compound, case, method, remark, result
interstitial H in amorphous In-Si-Zn-O with an In:Si:Zn atomic ratio of 3:1:2, 145-atom sample no. 5, DD-PBE0 + transition-state theory with r2SCAN prefactors, "a learned potential made the glass; the activation energy is too high, to judge by measurements on In-Ga-Zn oxides", "lg(D / cm² s⁻¹) at 100 °C, Fermi level at EC, with trapping at charge -1 -17.5; lg(D / cm² s⁻¹) at 200 °C, Fermi level at EC, with trapping at charge -1 -14.1; lg(D / cm² s⁻¹) at 300 °C, Fermi level at EC, with trapping at charge -1 -11.8; lg(D / cm² s⁻¹) at 400 °C, Fermi level at EC, with trapping at charge -1 -10.3"
interstitial H in non-crystalline Sn-Zn oxide of metal ratio Sn:Zn = 1:1, mean over samples, HSE06 + transition-state theory with r2SCAN prefactors, "a learned potential made the glass; the activation energy is too high, to judge by measurements on In-Ga-Zn oxides", "log10 of the defect diffusivity in cm²/s, charge +1, 100 °C -17.5; log10 of the defect diffusivity in cm²/s, charge +1, 200 °C -14.2; log10 of the defect diffusivity in cm²/s, charge +1, 300 °C -12.0; log10 of the defect diffusivity in cm²/s, charge +1, 400 °C -10.5"
O vacancy in amorphous Ga–Zn–O with a cation ratio Ga:Zn of 1:1, 162-atom sample no. 4, HSE06 + transition-state theory with r2SCAN prefactors, a learned potential made the glass; not checked against measurements; corrected for the glass's own relaxation, "lg(D / cm² s⁻¹) at 100 °C, Fermi level at EC, with trapping at charge 0 -27.6; lg(D / cm² s⁻¹) at 200 °C, Fermi level at EC, with trapping at charge 0 -21.6; lg(D / cm² s⁻¹) at 300 °C, Fermi level at EC, with trapping at charge 0 -17.9; lg(D / cm² s⁻¹) at 400 °C, Fermi level at EC, with trapping at charge 0 -15.4"
interstitial H in non-crystalline In-W oxide of metal ratio In:W = 5:1, 165-atom sample no. 1, HSE06 + transition-state theory with r2SCAN prefactors, "a learned potential made the glass; the activation energy is too high, to judge by measurements on In-Ga-Zn oxides", "log10 of the defect diffusivity in cm²/s, charge +1, 100 °C -19.0; log10 of the defect diffusivity in cm²/s, charge +1, 200 °C -15.3; log10 of the defect diffusivity in cm²/s, charge +1, 300 °C -12.8; log10 of the defect diffusivity in cm²/s, charge +1, 400 °C -11.1"
vacant O site in amorphous In–Ga–Zn oxide (In:Ga:Zn = 3:2:1), 174-atom sample no. 6, r2SCAN + transition-state theory, a learned potential made the glass; not checked against measurements; corrected for the glass's own relaxation, "log10 of the defect diffusivity in cm²/s, charge +2, 100 °C -18.4; log10 of the defect diffusivity in cm²/s, charge +2, 200 °C -14.3; log10 of the defect diffusivity in cm²/s, charge +2, 300 °C -11.7; log10 of the defect diffusivity in cm²/s, charge +2, 400 °C -10.0"
interstitial H in amorphous In-Ga-Sn-O with an In:Ga:Sn atomic ratio of 4:1:1, mean over samples, HSE06 (relaxed in HSE06) + transition-state theory with r2SCAN prefactors, "a learned potential made the glass; the activation energy is too high, to judge by measurements on In-Ga-Zn oxides", "lg(D / cm² s⁻¹) at 100 °C, Fermi level at EC, with trapping at charge -1 -19.5; lg(D / cm² s⁻¹) at 200 °C, Fermi level at EC, with trapping at charge -1 -15.7; lg(D / cm² s⁻¹) at 300 °C, Fermi level at EC, with trapping at charge -1 -13.1; lg(D / cm² s⁻¹) at 400 °C, Fermi level at EC, with trapping at charge -1 -11.4"
O vacancy in amorphous Ga–Zn–O with a cation ratio Ga:Zn of 5:1, 174-atom sample no. 5, HISS + transition-state theory with r2SCAN prefactors, a learned potential made the glass; not checked against measurements; corrected for the glass's own relaxation, "lg(D / cm² s⁻¹) at 100 °C, Fermi level at EC, with trapping at charge 0 -39.6; lg(D / cm² s⁻¹) at 200 °C, Fermi level at EC, with trapping at charge 0 -31.3; lg(D / cm² s⁻¹) at 300 °C, Fermi level at EC, with trapping at charge 0 -25.9; lg(D / cm² s⁻¹) at 400 °C, Fermi level at EC, with trapping at charge 0 -22.1"
interstitial H in amorphous In-Ga-Zn oxide (In:Ga:Zn = 1:2:1), mean over samples, HSE06 (relaxed in HSE06) + transition-state theory with r2SCAN prefactors, "a learned potential made the glass; the activation energy is too high, to judge by measurements", "lg(D / cm² s⁻¹) at 100 °C, Fermi level at EC, with trapping at charge -1 -17.9; lg(D / cm² s⁻¹) at 200 °C, Fermi level at EC, with trapping at charge -1 -14.4; lg(D / cm² s⁻¹) at 300 °C, Fermi level at EC, with trapping at charge -1 -12.2; lg(D / cm² s⁻¹) at 400 °C, Fermi level at EC, with trapping at charge -1 -10.6"